Calculated properties

| Formula | Space group | System | experiment | Functional | Remark | Result |
|---|---|---|---|---|---|---|
| monoclinic GaAl4P5 | Cm | - | - | r2SCAN+rVV10 | - | theoretical largest energy gap near the Fermi level 1.858 eV; theoretical energy gap between occupied and unoccupied states 1.858 eV |
| cubic LiAg3Cl4 | P-43m | magnesium replacing silver, 16.7% Mg doping | - | DFT (LDA) | - | theoretical largest energy gap near the Fermi level 1.565 eV; theoretical energy gap between occupied and unoccupied states 0.000 eV |
| trigonal Ga2AlP3 | P3m1 | silicon replacing gallium (site 2 of 2), 12.5% Si doping | - | r2SCAN+D3(BJ) | - | theoretical largest energy gap near the Fermi level 1.620 eV; theoretical energy gap between occupied and unoccupied states 0.000 eV |
| β-Si3N4 | P63/m | C substituting for N (site 2 of 2), 1 in 16 | undoped Si3N4 (amorphous): band gap 5.0 eV (approximate value) | HSE06@PBE | - | theoretical largest energy gap near the Fermi level 3.214 eV; theoretical energy gap between occupied and unoccupied states 1.895 eV; total spin magnetic moment of the cell 1 Bohr magnetons; maximum site-projected spin moment 0.225 Bohr magnetons |
| trigonal CdBeSeTe | P3m1 | bromine replacing tellurium, 1 in every 9 substituted | - | WC | - | theoretical largest energy gap near the Fermi level 1.204 eV; theoretical energy gap between occupied and unoccupied states 0.000 eV |
| orthorhombic Cs2PbO3 | Cmcm | - | - | DFT (LDA) | - | theoretical largest energy gap near the Fermi level 1.521 eV; theoretical energy gap between occupied and unoccupied states 1.521 eV |
| Ge3Si3N8 | Imm2 | neutral N vacancy (site 3 of 4), 28-atom cell | - | DFT-PBE | doubtful | theoretical largest energy gap near the Fermi level 0.560 eV |
| tetragonal CdS | I-4m2 | mercury replacing cadmium, +2% biaxial strain in the (001) plane, 1/16 doping | undoped CdS (phase not stated): band gap 2.4 eV (bulk crystal) | AM05 | - | theoretical largest energy gap near the Fermi level 0.954 eV; theoretical energy gap between occupied and unoccupied states 0.954 eV |
| In2Ga2Se3Te | - | 2D form | - | HSE06+D3(BJ) | - | theoretical largest energy gap near the Fermi level 1.985 eV; theoretical energy gap between occupied and unoccupied states 1.985 eV |
| orthorhombic PbGePBr | Pmn2_1 | aluminum replacing germanium, 12.5% Al doping | - | DFT (LDA) | - | theoretical largest energy gap near the Fermi level 0.318 eV; theoretical energy gap between occupied and unoccupied states 0.000 eV |
| orthorhombic AuBr | Fddd | sulfur replacing bromine, doped with 25% sulfur and biaxially strained by +2% in the (110) plane | - | PBE+D3(BJ) | - | theoretical largest energy gap near the Fermi level 1.611 eV; theoretical energy gap between occupied and unoccupied states 0.000 eV |
| trigonal CdZnTe2 | P3m1 | - | - | HSE06@PBE | - | theoretical largest energy gap near the Fermi level 1.542 eV; theoretical energy gap between occupied and unoccupied states 1.542 eV |
| orthorhombic Hf3ZrO8 | Amm2 | neutral hafnium self-interstitial, periodic cell with 24 atoms | - | DFT-PBEsol | - | theoretical largest energy gap near the Fermi level 2.032 eV; theoretical energy gap between occupied and unoccupied states 1.052 eV |
| Rb2SiF6 | Fm-3m | H substituting for F, 1 in 24 | - | DFT-PBEsol | - | theoretical largest energy gap near the Fermi level 6.016 eV; theoretical energy gap between occupied and unoccupied states 6.016 eV |
| KLiTe | P4/nmm | neutral O interstitial, under -1% of biaxial strain in the (001) plane, 24-atom cell | - | PBE0@PBE | - | theoretical largest energy gap near the Fermi level 3.423 eV; theoretical energy gap between occupied and unoccupied states 3.423 eV |
| monoclinic HfZrO4 | Pc | nitrogen replacing oxygen (site 2 of 4), 6.25% N doping | - | HSE06@PBE | - | theoretical largest energy gap near the Fermi level 3.259 eV; theoretical energy gap between occupied and unoccupied states 1.931 eV; total spin magnetic moment of the cell 1 Bohr magnetons; maximum site-projected spin moment 0.234 Bohr magnetons |